Calculated properties

Ag6AsO8P in P23, No. 195 by SevenNet-l3i5 (machine-learned potential) → formation energy from the elements -0.85 eV per atom
Si8W3Zr in Cm, No. 8 by RPBE → density of states N(E) averaged over approximately E_F ± 0.4 eV 0.411 states/eV per atom
ordered AlP0.4As0.6 in R3m, No. 160, under biaxial strain of +1% in the (0001) plane by PBE → lattice constant a 4.027 Å, c 48.62 Å, density 3.076 g/cm³, ⟨d_NN⟩ 2.432 Å, smallest first-neighbour distance of arsenic 2.472 Å, d_max from As to its first coordination shell 2.481 Å
Y3Sc2AlN6 in Cm by SCAN (remark: doubtful: it includes the strain energy of another functional's geometry) → formation energy from the elements -1.83 eV per atom
NaPSn in P63mc, No. 186 by PET-MAD-S 1.6 (machine-learned potential) → mean atomic volume 25.2 Å3/atom
O6RuSr2Zr in C2/m, No. 12 by PBE → formation energy from the elements -2.57 eV per atom
MnTe in P63/mmc, No. 194, at a pressure of 4 GPa by HSEsol → calculated band gap 0.00 eV; vs experiment: MnTe (NiAs type, P63/mmc) at ambient pressure: band gap 1.3 eV (bulk crystal)
HfZrSe4 in P-4m2 by WC → mean atomic volume 23.2 Å3/atom